Computed values

Within r2SCAN meta-GGA, TmMn₆Ga₂Sn₄ [P6/mmm] is found to have a Tm 5d orbital occupancy per atom of 2.3, an E_F-referenced center of mass of the occupied Tm 5d partial DOS of -2.73 eV, a Mn 3d orbital occupancy per atom of 5.7, an E_F-referenced center of mass of the occupied Mn 3d partial DOS of -2.82 eV, a Ga 4s orbital occupancy per atom of 1.3 and an E_F-referenced center of mass of the occupied Ga 4s partial DOS of -6.92 eV.